Computed values

| Crystal | System | Theory | Remark | Ground-state q_Bader(Ir) [e] | Final-state partial charge on Ir from Bader analysis, including the charge of the core hole [e] |
|---|---|---|---|---|---|
| O-covered Ir(111) (0.25 ML, fcc sites, 2×2) | surface Ir atom (bonded to 9 Ir, and to Mo of the adsorbate; 1.3 Å below the adsorbate-free surface's top heavy atom) beside reacted MoCl5 (split into Cl4Mo (on Ir and O) and Cl (on Ir)), areal coverage of 0.98 per square nanometer | r2SCAN on r2SCAN+rVV10 geometries | other products may be lower | -0.16 | -0.31 |